Within HSE06 on r2SCAN geometries, an O atom (bonded to 2 In and 1 Zn at 1.89 to 2.09 Å) in low-density amorphous structure of InGaZnO$_4$ at 5.24 grams per cubic centimetre (non-defective cell, melt-quench realization 3) (remark: such values missed their lab check; a learned potential made the glass; the sign means little, as η is near 1) is found to have a NQCC C_Q for ¹⁷O of -3.37 MHz.